Calculated properties

Compound	Space group	System	Method	Remark	Result
La4As3S	Cmmm, no. 65	-	LDA	-	magnetic moment per atom 0.00 μ_B/atom
La2Zn5Ga3	Ibam	-	r²SCAN	-	cell volume per atom 19.4 Å3/atom
Mg3ZnO4	Cm	(31-3) surface	r²SCAN	-	surface energy σ 1.45 J/m²
cadmoindite (CdIn2S4)	-	temperature: 300	Boltzmann equation in the hybrid HSE06	-	average lattice thermal conductivity at room temperature from the Boltzmann transport equation (HSE06) 5.80 W m-1 K-1; smallest principal value of the HSE06 BTE lattice thermal conductivity tensor at room temperature 5.80 W m-1 K-1; ratio of largest to smallest principal lattice thermal conductivity at room temperature from the phonon Boltzmann equation at the HSE06 level 1.00; mean relative phonon linewidth at room temperature (BTE, HSE06) 2.59 %; relative coherence contribution to the lattice thermal conductivity at room temperature (BTE, HSE06) 5.98 %
Heusler ScNi2Al	-	-	PBEsol	-	cell volume per atom 13.4 Å3/atom
LiNiSn2	R3m	-	r²SCAN	-	enthalpy of formation -0.22 eV/atom
SrBi2O6	P-31m, no. 162	-	DD-r2SCANH with spin-orbit coupling	-	DD-r²SCANH Eg(min. direct) − Eg(fundamental) 0.11 eV
KCaBiCl6	P21	temperature: 900, bands: hse06, carriers: electrons, doping: 19	AMSET without the carriers' screening of phonons (r2SCAN's bands fitted to HSE06's, with spin-orbit coupling)	-	Seebeck coefficient calculated with AMSET at 900 K and an electron concentration of 10¹⁹ cm⁻³ -544 μV K⁻¹; maximum n-type power factor at 900 K (AMSET) 0.2 μW/(cm K²); AMSET power factor at 900 K and optimal electron doping along the most favourable axis 0.3 μW/(cm K²); best-to-worst-axis S²σ ratio at 900 K from AMSET, at the electron concentration that maximizes the best-axis S²σ 1.3; maximum figure of merit zT under electron doping at 900 K using an assumed lattice thermal conductivity 0.02
CuIn3P2S2	P-4m2, no. 115	-	r²SCAN	-	highest principal lattice thermal conductivity (LTC) at room temperature from an r2SCAN phonon BTE calculation 8.20 W m-1 K-1
ScInTe3	R3m, no. 160	-	MPB, on r2SCAN with the gap of HSE06	the shortest wavelength that was tried	short-wavelength limit of anomalous group-velocity dispersion in a waveguide 1098 nm
Nb2Ru6B	Fm-3m, no. 225	-	r²SCAN	-	r2SCAN electron-phonon resistivity at room temperature in the lowest-resistivity direction 18.40 μΩ·cm; ratio of the largest to the smallest principal resistivity calculated with r2SCAN 1.00; r2SCAN electron-phonon resistivity at 77 K in the Ziman approximation 2.33 μΩ·cm; phonon-limited (1/ρ)(dρ/dT) at room temperature from r2SCAN 0.378 % per K; electron transport lifetime τtr at room temperature (Drude model, r2SCAN) 10.6 fs; r2SCAN plasma frequency 5.01 eV
KSr6 (14-50)	R-3, no. 148	-	r²SCAN	-	E_vac − EF 2.55 eV
BaLa2O4	Pnma	-	Boltzmann equation in r2SCAN	-	average frequency-normalised phonon linewidth at 600 K (Boltzmann transport, r2SCAN) 13.24 %
CsPaO3	Pm-3m, no. 221	-	a fit to the RPA's screening (on r2SCAN's bands)	-	screening parameter 1.38 Å⁻¹
spinel MgRh2O4	Fd-3m, no. 227	-	Boltzmann equation in r2SCAN	-	κL,max/κL,min at room temperature (r2SCAN, BTE) 1.00; 300 K lattice thermal conductivity (LTC) in the lowest-κ direction from r2SCAN Boltzmann transport calculations 55.91 W m-1 K-1; mean relative phonon linewidth at room temperature (r2SCAN) 0.5 %; average lattice thermal conductivity at room temperature from the Boltzmann transport equation with r2SCAN 55.91 W m-1 K-1
wurtzite MgTe	-	-	r2SCAN+rVV10	-	hydrostatic piezoelectric charge coefficient 0.1 pC/N; lowest principal piezoelectric d coefficient (E ∥ polar axis) -3.6 pC/N; largest shear piezoelectric strain constant 10.7 pC/N; largest squared coupling factor of the thickness-shear mode 2.7 %